Calculated properties

Within r²SCAN+rVV10//rev-vdW-DF2, SiHI3* → SiI3* + H* on Co/Si-terminated CoSi(100) (remark: not checked against measurements; an adsorbate has partly split; the slab's lower magnetic state isn't used) is found to have a reaction energy (each species adsorbed separately) of 0.00 eV.

the reaction cyclo[CH2CH2CH2CH2CH]* → cyclo[CH2CH2CH2CHCH]* + H* on Si-terminated NbSi2(10-12) was studied in rev-vdW-DF2 (remark: not checked against measurements), where its reaction energy (each species adsorbed separately) equals 0.19 eV.

Within binary-encounter-Bethe (BEB) theory on Hartree-Fock orbitals with an ωB97M-V threshold, gaseous Si(vinyl)3 (name: trivinylsilicon) (remark: not checked against measurements) is found to have a total electron-impact ionization cross section at 8 eV of 0.350 Å², a total electron-impact ionization cross section at 10 eV of 0.798 Å², a total electron-impact ionization cross section at 12 eV of 1.60 Å², a total electron-impact ionization cross section at 15 eV of 3.63 Å², a total electron-impact ionization cross section at 20 eV of 7.33 Å² and a total electron-impact ionization cross section at 30 eV of 12.8 Å².

Within r²SCAN with semicore states, an In atom (bonded to 5 O at 2.05 to 2.33 Å) in amorphous In-Ga-Zn oxide (In:Ga:Zn = 5:1:3) (defect-free, quenched sample 3) (remark: such values missed their lab check, which had only other elements; a learned potential made the glass) is found to have a quadrupole coupling C_Q of ¹¹⁵In of -320 MHz.

Within rev-vdW-DF2//r²SCAN+rVV10, the reaction [C3H4F3S]* + MoCl5 → Cl* + [C3H4F3S]MoCl4 at a full inhibitor layer of CF3C2H4SH (bound by CF3C2H4SH + OH* → C3H4SF3* + H2O; 2.7 per nm²), less one molecule per cell, on amorphous Al2O3 with 7.2 OH/nm² (1.11 nm² supercell) (remark: not checked against measurements; one patch of a glass that a learned potential made; the slab has a lower form) is found to have a reaction energy (from the separated reactants to the separated products) of -0.62 eV.

A nearest-neighbor C_{O}–F_{O} pair in β-Ga2O3 (charge +1, on the O site with 3 Ga at 1.84 to 1.94 Å, atom: C with 1 O at 1.62 Å and 3 Ga at 1.93 to 1.95 Å, part of the defect) was studied in r²SCAN ΔSCF (remark: such values missed their lab check; less sure, as charge may have moved towards the hole), where its core-level C 1s binding-energy shift (relative to interstitial C at charge +4) equals -7.81 eV and its final-state (screening) part of the C 1s shift (relative to interstitial C at charge +4) equals -0.90 eV.

the reaction CCCC* → 2 C2* on Al-terminated Al3Ta(110) was studied in harmonic transition-state theory on RPBE//rev-vdW-DF2 (remark: a lower minimum than the products' lies just after the saddle), where its log10 of the backward rate constant in s⁻¹ (300 °C, per site at unit coverages) equals 6.6.

Within HSE06, Zr_{W} in 2H-WSe2 is found to have a zero phonon line (electron capture at charge -1) of 0.77 eV, a relaxation energy (electron capture at charge -1) of 0.02 eV, an emission peak if radiative (electron capture at charge -1) of 0.75 eV and an emission width at 300 K (electron capture at charge -1) of 0.07 eV.

B on Al's site in InAl7N8 in Cm (an ordered alloy, on the 4b site with 4 N neighbours at a mean 1.89 Å) was studied in HSE06, where its zero phonon line (electron capture at charge +1) equals 3.72 eV, its relaxation energy (electron capture at charge +1) equals 0.91 eV, its mean phonon energy (electron capture at charge +1) equals 70 meV, its lower bound on the Huang Rhys factor (electron capture at charge +1) equals 13.0, its classical barrier to nonradiative capture (electron capture at charge +1) equals 2.17 eV and its emission peak if radiative (electron capture at charge +1) equals 2.81 eV.

Within r²SCAN on r²SCAN+rVV10 geometries, a C atom (bonded to H and 2 N; C-N 1.33 to 1.35 Å) of intact adsorbed 1,2,4-triazole on amorphous HfO2 with 6.7 OH groups/nm² (surface coverage 0.84 nm⁻²) (remark: one small patch, and a learned potential made the glass) is found to have a Bader charge of C (ground state) of 1.07 e.

Within DLPNO-CCSD(T)/CBS//B3LYP-D4 plus ωB97M-V/SMD solvation, the breaking of the Si-O bond in a cluster model of SiO2, Si(OH)3-OSiH3, on reaction with F⁻ in the aqueous phase (plus 4 explicit H2O, etchant conc. 1 M, proceeding associatively) (remark: this method missed its lab check; the change with temperature is unreliable) is found to have a log10 of the Eyring rate per bond in s⁻¹ (80 °C, 1 mol/L of etchant) of 2.3.

Within scalar-relativistic LDA, a two-atom system of uncharged Rb and Pb in free space (lowest electronic state found, relative to the separated-atom limit) (remark: not checked against measurements; lacks spin-orbit coupling, which matters here) is found to have an interaction energy (1.1 Å apart) of 180.0 eV, an interaction energy (1.2 Å apart) of 120.7 eV, an interaction energy (1.3 Å apart) of 82.29 eV, an interaction energy (1.4 Å apart) of 56.73 eV, an interaction energy (1.5 Å apart) of 39.36 eV and an interaction energy (1.6 Å apart) of 27.40 eV.

Within r²SCAN on r²SCAN+rVV10 geometries, a Cl atom (in ClOS; bonded to S) of reacted SOCl2 (split into ClOS (on Si) and Cl (on Ge)) on hydrogen-passivated Si0.5Ge0.5(100)-2×1 surface (one H on each dimer atom) (surface coverage 0.82 nm⁻²) (remark: one random arrangement of the alloy; other products may be lower) is found to have a Bader charge of Cl (ground state) of -0.29 e.

the gas-phase dissociative ionization e⁻ + InBr3(C2H4) → InBr2(C2H4) + Br⁺ + 2 e⁻ was studied in PBE0-D3(BJ)//ωB97X-D3(BJ) (remark: not checked against measurements), where its thermochemical threshold energy at 0 K equals 15.01 eV.

Within r²SCAN + harmonic transition-state theory, a single O atom inserted into amorphous W4N (averaged over cells, tunneling neglected) (remark: not checked against measurements; the glass itself settled at a site, which makes this unsure; a most stable site has a host atom moved to another place, and a lower one may have been missed; for H in metallic glasses such barriers are mostly above the measured ones; a learned potential made the glass; may be off by several orders of magnitude) is found to have a log10 of the diffusivity in m²/s (25 °C) of -43.4, a log10 of the diffusivity in m²/s (100 °C) of -36.0 and a log10 of the diffusivity in m²/s (400 °C) of -22.9.

gaseous CuH(dmap) (name: (1-dimethylamino-2-propoxo)hydridocopper) was studied in ωB97M-V without VV10//ωB97X-D3(BJ), where its dipole moment equals 4.46 D.

Within ωB97M-V/SMD//B3LYP-D4, the splitting of the B(OH)F-OSi(OH)3 cluster (borosilicate glass model) at its B-O linkage by F⁻ in aqueous medium (with 3 extra explicit water molecules and 1 M etchant, via an associative route other than the lowest route identified) (remark: this method missed its lab check) is found to have a Gibbs energy barrier at 25 °C (largest rise from the reactants or any minimum reached first) of 101.8 kJ/mol.

the exchange reaction Ta(CH3)3Cl2(g) + Si2H6(g) → TaH(CH3)2Cl2(g) + CH3SiH2SiH3(g) was studied in transition-state theory with Eckart tunneling on r²SCAN-D4//ωB97X-D3(BJ) (remark: not checked against measurements), where its log10 of the rate constant in cm³ molecule⁻¹ s⁻¹ (100 °C, high-pressure limit) equals -31.5, its log10 of the rate constant in cm³ molecule⁻¹ s⁻¹ (200 °C, high-pressure limit) equals -28.1, its log10 of the rate constant in cm³ molecule⁻¹ s⁻¹ (300 °C, high-pressure limit) equals -25.8 and its log10 of the rate constant in cm³ molecule⁻¹ s⁻¹ (400 °C, high-pressure limit) equals -24.2.

Within harmonic transition-state theory on r²SCAN+rVV10//rev-vdW-DF2, the elementary step Ti(cyclo[CCHCHCHCHCH])* → Ti* + cyclo[CCHCHCHCHCH]* over Al3Ti(110) with Al termination (remark: the same calculation in rev-vdW-DF2 missed its lab check on barriers; may include the slab's own magnetism; the saddle has no imaginary mode on a rigid slab; the program warned about an electronic state) is found to have a log10 of the forward rate constant in s⁻¹ (200 °C) of -6.8, a log10 of the forward rate constant in s⁻¹ (300 °C) of -3.2 and a log10 of the forward rate constant in s⁻¹ (400 °C) of -0.7.

Within r2SCAN, Ru in P6_3/mmc (under isotropic tensile stress) (remark: past the first instability in r2SCAN) is found to have a stiffness of the softest long-wavelength acoustic wave (at 10% mean linear strain) of 65.4 GPa.

Within r²SCAN+rVV10, the reaction GeH4(g) → GeH3* + H* (dissociative adsorption) at the two atoms of one dimer (bare Si and bare Si) on clean strained Si(001)-(2×1), ε_∥ = +1.5% (2.44 nm² surface cell) (remark: not checked against measurements) is found to have an adsorption energy before reaction (negative if bound) of -0.48 eV and a reaction energy (from the separated reactants to the product) of -2.40 eV.

Within LDA, a 3-layer stack of InSe in AbbA BccB AbbA stacking (stacking written from the bottom layer up, anion sites capitalized) (remark: not checked against measurements) is found to have a lattice constant (fixed at the lone layer's) of 3.951 Å, an electrostatic potential step (vacuum above minus below) of 0.0 mV and an out-of-plane 2D polarization (positive upward) of 0.000 pC/m.

Within ωB97X-D3(BJ), gaseous RuCl(CO)⁺ (triplet, cation of: carbonylchlororuthenium) is found to have a Ru-Cl distance of 2.144 Å, a Ru-C distance of 1.878 Å and a C-Ru-Cl angle of 93 degrees.

Within r2SCAN, a Ga atom (with a share of the trapped electrons; neighbours O at 1.90, 1.91 and 2.06 Å; nearest metal Zn at 2.42 Å; 3.3 Å from the defect) at interstitial H (charge -1; as a hydroxyl; nearest metals Ga at 2.5 Å, Ga at 2.7 Å, In at 2.7 Å, Ga at 3.3 Å and Zn at 3.3 Å) in low-density amorphous InGaZnO4 (5.24 g/cm³) (remark: a learned potential made the glass; metals trap two of the electrons, and in HSE06 such forms are almost never as stable as charge +1; includes a lasting rearrangement of the glass) is found to have a gain of s electrons in the atom's sphere (relative to the same atom without the defect) of 0.14.